DFT results

crystal  system  method  remark  G(product complex) − G(separated reactants) at 25 °C [kJ/mol]
cleavage of the B–O bond in the borosilicate glass model cluster B(OH)2-OSi(OH)3 by aqueous H2SO4  associative mechanism, 3 additional explicit waters, preformed etchant complex at 1 mol/L  ωB97M-V/SMD//B3LYP-D4  this method missed its lab check  37.7
the aqueous cleavage of the Si-N bond of Si(NH2)3-NH2 (a cluster model of silicon nitride) by HF with H3O⁺  3 further explicit waters, etchant at 1 mol/L, its parts already together, associative path  PBE0-D3(BJ)/SMD//B3LYP-D4  this method missed its lab check  -203.2
oxidation of the Ga–As bond in the GaAs cluster model Ga(OH)2(H2O)-AsH2 by H2O2 in aqueous solution  stepwise oxidation mechanism, 4 additional explicit waters, etchant concentration 1 mol/L  r2SCAN-D4/SMD//B3LYP-D4  this method missed its lab check; includes the metal's uptake of water; the metal may hold too few waters  -323.2
hydrolytic B-O cleavage of B(OH)F-OSi(OH)3 (a cluster representing borosilicate glass) by liquid water  3 additional explicit water molecules, pure water, associative mechanism  LC-ωPBE-D3(BJ)/SMD//B3LYP-D4  this method missed its lab check  11.4
breaking of the Ge-O bond of Ge(OH)3-OH with HF as the aqueous etchant  explicit solvation by 3 further H2O, 1 mol dm⁻³ etchant, by an associative mechanism  ωB97M-V/C-PCM//B3LYP-D4  this method missed its lab check  -6.2
aqueous cleavage of the Si-Si bond of SiH3-SiH3 (a cluster model of silicon) by F⁻  explicit solvation by 3 further H2O, 1 mol dm⁻³ etchant, by an associative mechanism  PBE0-D3(BJ)/SMD//B3LYP-D4  this method missed its lab check  -17.4
Si-O bond breaking by H3PO4(aq) in SiO2 modeled as a Si(OH)2F-OSi(OH)3 cluster  explicit solvation by 3 further H2O, 1 mol dm⁻³ etchant, by an associative mechanism  LC-ωPBE-D3(BJ)/SMD//B3LYP-D4  this method missed its lab check  38.0
rupture of the Si–N linkage upon OH⁻ attack on Si(NHSiH3)(OH)2–NHSiH3 (a molecular model of silicon nitride) in aqueous media  explicit solvation by 3 further H2O, 1 mol dm⁻³ etchant, by an associative mechanism  PBE0-D3(BJ)/SMD//B3LYP-D4  this method missed its lab check  -35.1
H3O⁺-assisted Si–O bond scission by HF in the aluminum silicate cluster Si(OH)3-OAl(OH)2(H2O) in water  associative mechanism, 3 additional explicit waters, preformed etchant complex at 1 mol/L  PBE0-D3(BJ)/SMD//B3LYP-D4  this method missed its lab check; includes the metal's uptake of water; the metal may hold too few waters; forms with a further bridge, which can be much lower, were left out  -29.3
Si–O bond-breaking reaction of H3PO4 with the titanium silicate cluster Si(OH)3-OTi(OH)3 in water  explicit solvation by 3 further H2O, 1 mol dm⁻³ etchant, by an associative mechanism  LC-ωPBE-D3(BJ)/SMD//B3LYP-D4  this method missed its lab check; includes the metal's uptake of water; the metal may hold too few waters; forms with a further bridge, which can be much lower, were left out  20.4
H3PO4-mediated Si–N bond breaking with H3O⁺ participation in the SiF3-N(SiH3)2 cluster model of SiN_x in aqueous media  associative mechanism, 3 additional explicit waters, preformed etchant complex at 1 mol/L  r2SCAN-D4/SMD//B3LYP-D4  this method missed its lab check  -7.3
aqueous cleavage of the Si-N bond of SiCl(OH)2-NHSiH3 (a cluster model of nitride with leftover Cl) by water  3 additional explicit water molecules, pure water, associative mechanism  LC-ωPBE-D3(BJ)/SMD//B3LYP-D4  this method missed its lab check  -17.3
aqueous cleavage of the Ge-Ge bond of Ge(GeH3)(OH)2-GeH3 (a cluster model of germanium) by F⁻ with NH4⁺  associative mechanism, 3 additional explicit waters, preformed etchant complex at 1 mol/L  r2SCAN-D4/SMD//B3LYP-D4  this method missed its lab check  25.6
cleavage of the Ti-O bond in Ti(OH)3-OSi(OH)3 (a model cluster for Ti silicate) by aqueous HF  plus 3 explicit H2O, etchant conc. 1 M, route beginning with attachment of the incoming group to the metal  r2SCAN-D4/SMD//B3LYP-D4  this method missed its lab check; includes the metal's uptake of water; the metal may hold too few waters; forms with a further bridge, which can be much lower, were left out  -10.8
Si-Ge bond breaking by F⁻(aq) in SiGe modeled as a SiH3-GeH3 cluster  explicit solvation by 3 further H2O, 1 mol dm⁻³ etchant, by an associative mechanism  r2SCAN-D4/SMD//B3LYP-D4  this method missed its lab check  -17.4
Si–O bond cleavage in Si(OH)3-OSiH3 (a cluster model of SiO2) by H3PO4 together with H3O⁺ in aqueous solution  associative mechanism, 3 additional explicit waters, preformed etchant complex at 1 mol/L  ωB97M-V/C-PCM//B3LYP-D4  this method missed its lab check  29.2